DFT results

* MgZnSe$_2$ in P3m1, (11$\bar{2}$0) surface plane, film thickness 8.3 Å: DFT (r2SCAN) calculated minimum vertical band gap 2.983 eV
* W$_3$Mo$_2$Si$_{10}$ in C2/m, (100) surface plane, film thickness 8.3 Å: DFT (r2SCAN) vacuum work function 4.5 eV